Computed values

Crystal & Symmetry & Functional & Calculated E$_g$ [eV] \\
\hline
monoclinic AuCuS$_4$ & P2/c, no. 13 & HSE06 & 0.89 \\